crystal  space group  case  theory  result
Fe2CoPd2Ni3  C2/m  +1.6% biaxial strain in the (010) plane  SevenNet-0 (machine-learned potential)  volume 12 Å³/atom
ordered LiTa0.5Nb0.5O3  No. 148  +1.5% axial strain in the [0001] direction  HSE06@PBE  calculated band gap 4.7 eV